Simulation summary

diamond cubic Si (Fd-3m), Ge on Si's site next to Zn on Si's site, charge +1, spin 3/2, about C3v symmetry, nucleus: Si with 3 Si at 2.34 Å and 1 Zn at 2.44 Å, 2.44 Å from the atom with the most spin, mean of 3 alike; hybrid DFT (HSE06) (remark: the ground state is unsure; probably depends on the cell's size; sensitive to the k-mesh); net spin on the atom (in its Voronoi cell) 0.242 electrons; net s spin on the atom (in its PAW sphere) 0.007 electrons; net p spin on the atom (in its PAW sphere) 0.100 electrons; net d spin on the atom (in its PAW sphere) 0.005 electrons